Calculated properties

According to ωB97X-D3(BJ), the gas-phase ligand exchange TaH3Cp2 + AlH3 → TaH4Cp + AlH2Cp has a Ta-H distance (new bond in the first product) of 1.77 Å, a Ta-H Mayer bond order (new bond in the first product) of 0.98, a Hirshfeld charge on the Ta in the first product of 0.43 e, a Al-C distance (new bond in the second product) of 2.23 Å, a Al-C Mayer bond order (new bond in the second product) of 1.88 and a Hirshfeld charge on the Al in the second product of 0.40 e.
According to r2SCAN+rVV10, a surface O atom (bonded to H and Si, and to Mg of the adsorbate; level with the adsorbate-free surface's top heavy atom; one of 2 alike) beside the adsorbed product of the step O-Mg(C5H5)* + O3 → O-Mg(C5H5O3)* (earlier: MgCp2 binds at O-H and loses Cp as CpH) on α-cristobalite SiO₂(101) surface with 4.9 single silanol groups per nm² (coverage 0.61 per nm²) (remark: the product may have lower forms) has a bond length O-H of 0.96 Å, a bond length O-Si of 1.64 Å and a bond length O-Mg (to the adsorbate) of 2.33 Å.
At the PBEsol on HSE06 geometries level, a technetium dopant on a hafnium site in m-HfO₂ (charge -1, spin 1, about C1 symmetry, nucleus: O with 3 Hf at 2.08 to 2.13 Å, 2.66 Å from the atom with the most spin) shows an isotropic ¹⁷O hyperfine coupling a of -14.8 MHz, an axial ¹⁷O hyperfine coupling b (A∥ = a + 2b) of -3.34 MHz, a quadrupole coupling eQVzz/h of ¹⁷O of 1.20 MHz and a net spin on the atom (in its Voronoi cell) of 0.053 electrons.
According to r²SCAN, a Ga atom (bonded to 4 O; 3.39 Å from the defect) at an O vacancy (charge +2; the missing O was bonded to 2 Ga and 1 Zn; nearest metals Ga at 1.9 Å, Ga at 2.1 Å, Zn at 2.5 Å, Ga at 3.4 Å and Ga at 3.5 Å) in amorphous Ga-Zn oxide (Ga:Zn = 2:1) (remark: such values missed their lab check; a learned potential made the glass) has a quadrupole coupling C_Q of ⁷¹Ga of 25.3 MHz and a field-gradient asymmetry η of 0.79.